Relaxed structures from a DFT study of B on C's site next to Ge on Si's site in SiC (P63mc); 4H polytype, on the C site with 4 Si at 1.89 Å and the Si site with 4 C at 1.89 to 1.90 Å

They can include metastable forms, forms that only their symmetry keeps from distorting, and reference structures, such as a clean host or a free molecule. Many lattices were held, and may come from another functional. Learned potentials proposed many of the starting structures, and made any amorphous part.

A supercell with the defect (1 B, 79 C, 1 Ge and 79 Si atoms, charge -1), relaxed in r2SCAN:
160
Lattice="-6.1558 10.6622 0 7.6948 -2.6655 -10.0772 -12.3116 -5.3311 0" pbc="T T T"
Si 0.003 -5.331 -10.075
Si -4.618 -2.671 -10.074
Si 4.622 -2.663 -10.074
Si -6.159 0 -10.074
Si -3.079 -0.003 -10.075
Si -7.7 2.669 -10.069
Si -4.616 2.666 -10.075
Si 1.541 2.669 -10.076
Si -3.074 5.332 -10.075
Si 0.006 5.332 -10.074
Si 3.073 5.333 -10.074
C -6.225 -5.278 -8.212
C -3.007 -5.274 -8.209
C -7.698 -2.659 -8.19
C -4.618 -2.666 -8.187
C 1.529 -2.664 -8.19
C 4.584 -2.667 -8.187
C -1.531 -2.647 -8.189
C -9.215 -0.029 -8.187
C -6.153 -0.001 -8.186
C -3.08 -0.003 -8.188
C 0 0.006 -8.19
C 3.066 0.002 -8.191
B -10.774 2.611 -8.205
C -7.662 2.665 -8.183
C -4.605 2.664 -8.187
C -1.543 2.653 -8.189
C 1.539 2.667 -8.188
C -6.144 5.334 -8.188
C -3.078 5.329 -8.188
C -0.021 5.297 -8.188
Ge -4.617 -6.214 -7.554
Si -0.003 -3.551 -7.56
Si -6.171 -3.546 -7.561
Si -3.064 -3.539 -7.562
Si -7.695 -0.895 -7.559
Si -4.619 -0.892 -7.559
Si -1.536 -0.88 -7.56
Si 1.534 -0.887 -7.562
Si 4.607 -0.889 -7.563
Si -6.146 1.779 -7.558
Si -3.077 1.772 -7.559
Si 0.002 1.78 -7.561
Si 3.077 1.779 -7.561
Si -7.684 4.444 -7.56
Si -4.612 4.442 -7.559
Si -1.543 4.429 -7.561
Si 1.539 4.449 -7.561
Si -3.088 7.111 -7.561
Si -9.21 1.755 -7.549
Si -0.027 7.084 -7.55
C -7.693 -6.221 -5.663
C -9.234 -3.553 -5.665
C -6.158 -3.554 -5.662
C -3.078 -3.551 -5.665
C -10.773 -0.884 -5.662
C -7.694 -0.891 -5.661
C -4.618 -0.89 -5.665
C -1.539 -0.886 -5.666
C 1.538 -0.888 -5.667
C -6.152 1.776 -5.661
C -3.078 1.775 -5.664
C 0.001 1.779 -5.666
C -7.697 4.443 -5.66
C -4.618 4.442 -5.663
C -1.543 4.439 -5.665
C -6.158 7.109 -5.665
C -3.083 7.108 -5.665
C -12.331 1.766 -5.637
C -9.216 1.768 -5.637
C -10.774 4.46 -5.571
Si -6.158 -5.327 -5.02
Si -10.772 -2.659 -5.043
Si -7.694 -2.666 -5.039
Si -4.618 -2.668 -5.041
Si -1.541 -2.665 -5.043
Si -9.23 0.002 -5.034
Si -6.157 0 -5.04
Si -3.08 -0.002 -5.042
Si 0.001 0.002 -5.041
Si 3.082 -0.001 -5.043
Si -10.773 2.659 -5.041
Si -7.693 2.663 -5.034
Si -4.616 2.664 -5.04
Si -1.539 2.667 -5.042
Si -9.232 5.337 -5.021
Si -6.158 5.331 -5.04
Si -3.078 5.332 -5.042
Si -0.005 5.331 -5.033
Si -4.616 7.996 -5.043
Si -1.541 7.994 -5.033
C -9.232 -5.332 -3.157
C -10.772 -2.662 -3.158
C -4.617 -2.667 -3.15
C -6.156 -0.001 -3.151
C -3.082 -0.003 -3.159
C 0 0 -3.158
C -4.617 2.665 -3.152
C -1.539 2.667 -3.158
C -6.154 5.332 -3.151
C -3.077 5.332 -3.154
C -7.698 7.994 -3.158
C -4.614 7.995 -3.16
C -7.695 -2.667 -3.15
C -12.313 -0.006 -3.143
C -9.233 -0.003 -3.145
C -13.855 2.667 -3.143
C -10.773 2.659 -3.142
C -7.69 2.668 -3.144
C -12.319 5.334 -3.133
C -9.226 5.334 -3.134
Si -10.767 -4.44 -2.527
Si -7.698 -4.443 -2.511
Si -12.311 -1.781 -2.517
Si -9.231 -1.777 -2.519
Si -6.155 -1.779 -2.519
Si -3.076 -1.778 -2.52
Si -13.85 0.888 -2.517
Si -10.773 0.885 -2.514
Si -7.694 0.889 -2.518
Si -4.616 0.887 -2.52
Si -1.544 0.89 -2.529
Si -15.391 3.556 -2.516
Si -12.311 3.552 -2.515
Si -9.234 3.552 -2.517
Si -6.154 3.556 -2.517
Si -3.078 3.555 -2.524
Si -10.772 6.219 -2.514
Si -7.691 6.221 -2.513
Si -4.615 6.221 -2.521
Si -6.155 8.877 -2.531
C -10.759 -4.435 -0.652
C -1.552 0.896 -0.654
C -6.155 8.864 -0.659
C -12.311 -1.781 -0.622
C -9.225 -1.773 -0.63
C -6.152 -1.777 -0.625
C -13.85 0.888 -0.622
C -10.773 0.885 -0.62
C -7.693 0.891 -0.625
C -4.618 0.888 -0.626
C -15.391 3.556 -0.622
C -12.312 3.553 -0.62
C -9.235 3.552 -0.622
C -6.155 3.556 -0.624
C -3.084 3.559 -0.635
C -13.849 6.22 -0.619
C -10.77 6.22 -0.621
C -7.693 6.218 -0.622
C -4.615 6.22 -0.627
C -9.231 8.885 -0.625
Si -10.762 -2.667 -0.005
Si -9.231 0.002 0.001
Si -6.155 0.001 -0.001
Si 0 -0.009 -0.03
Si -7.694 2.667 -0.001
Si -4.617 2.666 -0.002
Si -1.549 2.663 -0.007
Si -9.232 5.329 0.001
Si -3.08 5.331 0
